DFT results

[HSE06] wurtzite gallium(III) nitride (space group #186), ruthenium substitutional on gallium (remark: further charges may be stable): ZPL (h⁺ capture at q = 0) = 2.48 eV, Franck–Condon shift for hole capture at charge 0 = 0.61 eV, average vibrational quantum for hole capture by a center of charge 0 = 74 meV, Huang–Rhys factor (lower bound) for hole capture in the 0 charge state = 8.3, classical barrier for nonradiative hole capture in charge state 0 = 1.42 eV, PL peak position for radiative hole capture by the 0 charge state = 1.87 eV
[r²SCAN] PtSbSe (space group P213), (100) surface, ending in SbSe over 2 Pt: Δz of surface Se (positive away from the slab center) = -0.06 Å, Δz of surface Sb (positive away from the slab center) = 0.06 Å
[HSE06] 4H-silicon carbide, pair made of an aluminum substitutional on silicon and a nitrogen substitutional on carbon: M_tot (q = 0) = 0 μB
[r²SCAN] CsSrF₃ (cesium strontium fluoride) (space group #221), (210) slab, CsF-terminated, with SrF₂ beneath, from the bulk band edges: valence band maximum below the vacuum level = 6.84 eV
[r²SCAN+rVV10] BiSb₃Te₆ (space group #160), neutral vacancy on the bismuth sublattice, Bi-rich chemical potentials: unrelaxed formation energy E_f = 2.05 eV
[HSE06] hexagonal lanthana, pair made of a nitrogen substitutional on oxygen and a vacancy on the oxygen sublattice (remark: N_O–v_O(+6) has rearranged away from the named sites; N_O–v_O(+6) may not be converged; N_O(+4) may not be converged; a level of N_O–v_O may be missing): binding energy (N(O)⁴⁺ + V(O)²⁺ → (N(O)–V(O))⁶⁺, isolated defects minus complex) = -0.58 eV
[r²SCAN+rVV10] CaY₄Bi₅ (space group #71), (001) slab, terminated by a half layer of CaBi, with Y beneath: Δz of surface Ca (positive away from the slab center) = -0.14 Å, Δz of surface Bi (positive away from the slab center) = 0.02 Å
[r²SCAN] Bi₁₂GeO₂₀ (space group #197), (310) slab, terminated by Bi (out of Bi₂O₃), with a half layer of O, 3 O, a half layer of O, O, BiO₃ (out of Bi₂O₃) and BiO beneath, from the bulk band edges: conduction band minimum below the vacuum level = 2.41 eV
[r²SCAN with HSE06 band edges] YAlO₃ (yttrium orthoaluminate) (space group #62), magnesium substitutional on aluminum (remark: further charges may be stable): spectral width of the emission at T = 300 K (e⁻ capture, initial q = 0) = 0.73 eV
[HSE06] ZnSiAsP (space group #24), (011) slab, terminated by a half layer of As, with Zn beneath, from the bulk band edges: valence band maximum below the vacuum level = 5.10 eV
[r²SCAN+U] CaFeF5 (space group P21/c), neutral Ca vacancy, Ca-rich: defect formation energy = 13.64 eV
[r²SCAN] ZrRhSn (space group #189), (11-21) slab, terminated by 2 Rh, with 2 Zr beneath: work function φ = 4.11 eV
[r²SCAN] Fe₃Al₁₃ (space group #161), neutral vacancy on the aluminum sublattice, 18b position, fractional coordinates (0.03, 0.18, 0.33), aluminum-rich conditions: unrelaxed formation energy E_f = 1.52 eV, variation of the total magnetic moment = 0.0 μB
[r²SCAN] gamma′-TiCo₃, (100) slab, terminated by 2 Co, with TiCo beneath: work function φ = 4.09 eV
[r²SCAN on a learned potential's paths] ordered BeGeAs₀.₅P₁.₅ (space group #5), beryllium vacancy migration, ion charge: 2, path: the easiest that leads in all three directions: migration energy for three-dimensional diffusion = 2.29 eV
[r²SCAN with HSE06 band edges] stannite CCdTS (space group #121), tin antisite on the copper site, in the growth regime where the defect forms most readily (remark: further charges may be stable): defect formation energy at the valence band maximum (q = +3) = 0.72 eV, defect formation energy at the valence band maximum (q = +2) = 0.76 eV, defect formation energy at the valence band maximum (q = +1) = 0.99 eV, defect formation energy at the valence band maximum (q = 0) = 2.04 eV